Q: What does r2SCAN+rVV10 give for the ligand transfer F* + Sn(acac)2 → acac* + SnF(acac), which hands acac to a top Sn atom (originally bonded to 5 O and 1 F) on fluorinated (110)-oriented rutile SnO2 with a surface fluorine concentration of 9.3 atoms nm⁻² (1.29 nm² surface cell) (remark: sensitive to the slab's thickness)?
A: The d(O–Sn) of the new bond in the product is 2.02 angstrom.